Simulation summary

Task: estimate the r²SCAN+rVV10 result for a freestanding (101)-oriented tetragonal ZrO2 (P42/nmc) thin film with a thickness of 5 cation layers (hkl in the 3.6 × 3.6 × 5.2 Å cell setting, 1 NH3/45 Å² adsorbed on each face) (remark: not checked against measurements).
Answer: surface stress along the cell's 7.19 Å edge (positive if tensile) 3.43 N/m, surface stress perpendicular to the cell's 7.19 Å edge (positive if tensile) 2.96 N/m and magnitude of the shear surface stress along the cell's 7.19 Å edge 1.62 N/m